Calculated properties

## tetragonal CaCoRuSi2 (calcium cobalt ruthenium silicide) (space group I-4m2), vacancy: Co
r²SCAN, with the LDA for the positron results
positron lifetime in the perfect crystal: 153 ps
share of the positron within 2 Å of the missing Co: 61 %